| crystal | space group | system | method | remark | result |
|---|---|---|---|---|---|
| TiWCoPt | #47 | lead on the platinum site, 1/8 substitution | TM | - | density of electronic states g(E) within roughly 0.4 eV on either side of the Fermi level 0.864 states/eV per atom |
| MnPtGe | #187 | silver on the platinum site, 1/12 substitution | PBEsol | - | density of electronic states g(E) within roughly 0.4 eV on either side of the Fermi level 0.478 states/eV per atom; spin polarisation of the electronic states near the Fermi level -27.20 %; highest spin magnetic moment among all atomic sites 3.587 Bohr magnetons |
| HfTi3N | #38 | - | HSE06 | - | density of electronic states g(E) within roughly 0.4 eV on either side of the Fermi level 0.435 states/eV per atom |
| HfScGe2Sb2 | #74 | - | TM | - | density of electronic states g(E) within roughly 0.4 eV on either side of the Fermi level 0.442 states/eV per atom |
| HfZrIr6 | #123 | vanadium on the zirconium site, 1/4 substitution | HISS | - | density of electronic states g(E) within roughly 0.4 eV on either side of the Fermi level 0.406 states/eV per atom |
| Cu2ZnAlTe4 | #121 | chlorine on the tellurium site, 1/16 substitution | HSE06 | - | density of electronic states g(E) within roughly 0.4 eV on either side of the Fermi level 0.331 states/eV per atom |
| AuIn2 | #225 | - | LAK | - | density of electronic states g(E) within roughly 0.4 eV on either side of the Fermi level 0.351 states/eV per atom |
| WP2 | #12 | chlorine on the phosphorus site (8-fold site), dopant: Cl, 8.33% | PBEsol | - | density of electronic states g(E) within roughly 0.4 eV on either side of the Fermi level 0.318 states/eV per atom |
| Nb2CrMn | #123 | neutral chromium antisite on the niobium site, periodic cell with 32 atoms | r2SCAN+rVV10 | - | density of electronic states g(E) within roughly 0.4 eV on either side of the Fermi level 0.668 states/eV per atom |
| Au2Cu4Sn5Bi | #156 | neutral vacancy on the gold sublattice (site 1 of 2), periodic cell with 36 atoms | rVV10 | - | density of electronic states g(E) within roughly 0.4 eV on either side of the Fermi level 0.373 states/eV per atom |
| Pt3NiCuAl7 | Amm2 | neutral Al vacancy (site 2 of 5), 24-atom cell | PBEsol | - | density of electronic states g(E) within roughly 0.4 eV on either side of the Fermi level 0.440 states/eV per atom |
| SrCuO2 | Cmcm | Ag substituting for Sr, 1 in 8 | HSE06 | - | density of electronic states g(E) within roughly 0.4 eV on either side of the Fermi level 0.118 states/eV per atom |
| PdNi5Se8 | #119 | neutral vacancy on the nickel sublattice (4-fold site), periodic cell with 28 atoms | rVV10 | - | density of electronic states g(E) within roughly 0.4 eV on either side of the Fermi level 0.579 states/eV per atom |
| Hf3Se | #63 | niobium on the hafnium site (15-fold site), 1/18 substitution | PBEsol | - | density of electronic states g(E) within roughly 0.4 eV on either side of the Fermi level 0.657 states/eV per atom |
| HfRh2Ga | #123 | palladium on the rhodium site, 1/16 substitution | r2SCAN | - | density of electronic states g(E) within roughly 0.4 eV on either side of the Fermi level 0.500 states/eV per atom |
| Sn3Si4C3 | #1 | neutral vacancy on the carbon sublattice (site 3 of 3), periodic cell with 30 atoms | HSE12s | - | density of electronic states g(E) within roughly 0.4 eV on either side of the Fermi level 0.215 states/eV per atom |
| AlB2-type HfB2 | #191 | iron on the hafnium site, 1/8 substitution | r2SCAN | doubtful | density of electronic states g(E) within roughly 0.4 eV on either side of the Fermi level 0.142 states/eV per atom; net magnetic moment of the simulation cell (spin only) 3.606 Bohr magnetons; highest spin magnetic moment among all atomic sites 3.108 Bohr magnetons |
| In4Ga3As2Sb5 | #1 | neutral indium antisite on the arsenic site (next to 4 Ga and 2 In), periodic cell with 28 atoms | GAM | - | density of electronic states g(E) within roughly 0.4 eV on either side of the Fermi level 0.471 states/eV per atom |
| NbVGe2Sb2 | #99 | neutral vacancy on the niobium sublattice, periodic cell with 24 atoms | r2SCAN+D3(BJ) | - | density of electronic states g(E) within roughly 0.4 eV on either side of the Fermi level 0.347 states/eV per atom |
| TiCu2Al3 | Pm | neutral Ti-on-Al antisite (site 1 of 3), 24-atom cell | r2SCAN | - | density of electronic states g(E) within roughly 0.4 eV on either side of the Fermi level 0.445 states/eV per atom |
| NbW3MoC5 | #156 | neutral vacancy on the carbon sublattice (site 2 of 5), periodic cell with 40 atoms | SG4 | - | density of electronic states g(E) within roughly 0.4 eV on either side of the Fermi level 0.297 states/eV per atom |
| V6RhPt | #200 | palladium on the rhodium site, 1/4 substitution | r2SCAN+SOC | - | density of electronic states g(E) within roughly 0.4 eV on either side of the Fermi level 1.079 states/eV per atom |
| Ca2PdZn7 | #115 | - | optB86b-vdW | doubtful | density of electronic states g(E) within roughly 0.4 eV on either side of the Fermi level 0.405 states/eV per atom |
| Sr2Al3Sn | #166 | - | SG4 | - | density of electronic states g(E) within roughly 0.4 eV on either side of the Fermi level 0.424 states/eV per atom |
| LaAuAl5Ga | #99 | - | PBEsol | - | density of electronic states g(E) within roughly 0.4 eV on either side of the Fermi level 0.291 states/eV per atom; mixing enthalpy with respect to P4/mmm LaAuGa6 and P4/mmm LaAuAl6 -43.71 meV/atom |
| SrIr5Zn7 | C2 | Mg substituting for Zn (next to 4 Ir and 6 Zn), 1 in 14 | HISS | - | density of electronic states g(E) within roughly 0.4 eV on either side of the Fermi level 0.332 states/eV per atom |
| Cu2MnGaSe4 | #121 | neutral gallium antisite on the copper site, periodic cell with 32 atoms | r2SCAN+rVV10 | - | density of electronic states g(E) within roughly 0.4 eV on either side of the Fermi level 0.298 states/eV per atom; spin polarisation of the electronic states near the Fermi level 55.81 %; net magnetic moment of the simulation cell (spin only) 18 Bohr magnetons; highest spin magnetic moment among all atomic sites 4.306 Bohr magnetons |
| MgYPd5P2 | P4/mmm | neutral O interstitial, 36-atom cell | r2SCAN | - | density of electronic states g(E) within roughly 0.4 eV on either side of the Fermi level 0.270 states/eV per atom |
| Nb4AuSiC2 | #187 | neutral silicon antisite on the carbon site, periodic cell with 32 atoms | r2SCAN-L | - | density of electronic states g(E) within roughly 0.4 eV on either side of the Fermi level 0.527 states/eV per atom |
| Ru2Rh9Pt | #123 | neutral vacancy on the rhodium sublattice (site 1 of 4), periodic cell with 48 atoms | r2SCAN+D3(BJ) | - | density of electronic states g(E) within roughly 0.4 eV on either side of the Fermi level 1.192 states/eV per atom |
| ZrTi2VSi8 | Amm2 | neutral Si vacancy (next to 8 Si, 2 Ti, 1 V and 1 Zr), 36-atom cell | r2SCAN | - | density of electronic states g(E) within roughly 0.4 eV on either side of the Fermi level 0.312 states/eV per atom |
| Au2CuSn3 | P312 | neutral Cu-on-Au antisite (next to 2 Cu and 6 Sn), 36-atom cell | r2SCAN+SOC | - | density of electronic states g(E) within roughly 0.4 eV on either side of the Fermi level 0.361 states/eV per atom |